Calculated properties

crystal  space group  case  method  remark  result
F2NbS  P4/mmm  Ta_Nb, sublattice concentration 1/8  RPBE  -  DOS within ~0.4 eV of E_F 0.453 states/eV per atom
Ta3Sb (tantalum antimonide)  Pm-3n  V_Ta[0], supercell size: 32 atoms  GGA-PBE  -  DOS within ~0.4 eV of E_F 0.581 states/eV per atom
Sc-Li-Sn compound ScLiSn  F-43m  V_Sc[0], supercell size: 24 atoms  TPSS  -  DOS within ~0.4 eV of E_F 0.388 states/eV per atom
YSc3B8 (yttrium scandium boride)  P6/mmm  V_Sc[0], supercell size: 24 atoms  GGA-PBEsol  -  DOS within ~0.4 eV of E_F 0.279 states/eV per atom
SnGe  F-43m  In substituting for Sn, 25% In  GGA-PBE  -  DOS within ~0.4 eV of E_F 0.324 states/eV per atom
WMo2VS8 (tungsten molybdenum vanadium sulfide)  Pmm2  neutral vanadium-on-Mo antisite (site 2 of 2), supercell size: 24 atoms  LDA  doubtful  DOS within ~0.4 eV of E_F 0.363 states/eV per atom
CGe5Si6  Cm  -  GGA-PBE  -  DOS within ~0.4 eV of E_F 0.093 states/eV per atom
nickeline (AsNi)  -  (11-20) surface, 7.3 Å thick  revPBE  -  DOS within ~0.4 eV of E_F 0.637 states/eV per atom
HfZrN2  P4/nmm  C substituting for N (next to 5 Hf and 1 Zr), 1 in 16  GGA-PBEsol  -  DOS within ~0.4 eV of E_F 0.296 states/eV per atom
Zr6CN5  P-3m1  neutral C interstitial, 36-atom cell  GGA-PBEsol  -  DOS within ~0.4 eV of E_F 0.293 states/eV per atom
La-Co-Al compound LaCoAl4  Pmma  V_Al[0] (next to 2 Co), supercell size: 24 atoms  RPBE  -  DOS within ~0.4 eV of E_F 0.389 states/eV per atom
ZrWMo2Si4 (zirconium tungsten molybdenum silicide)  Pmm2  -  optB88-vdW  -  DOS within ~0.4 eV of E_F 0.569 states/eV per atom
Zr-Al compound Zr4Al3  Cmmm  -  GGA-PBE  -  DOS within ~0.4 eV of E_F 0.596 states/eV per atom
Nb-Co-Ni compound Nb3Co5Ni3  Cm  -  LDA  -  DOS within ~0.4 eV of E_F 1.222 states/eV per atom; DOS spin polarization near E_F -13.56 %; largest local spin magnetic moment μ_spin 0.348 μ_B
Ge4SiC  P3m1  neutral C vacancy, 24-atom cell  GGA-PBEsol  -  DOS within ~0.4 eV of E_F 0.194 states/eV per atom
ordered PtGe0.25Si0.75  Pm  Al_Si (site 2 of 3), sublattice concentration 1/12  GGA-PBE  -  DOS within ~0.4 eV of E_F 0.246 states/eV per atom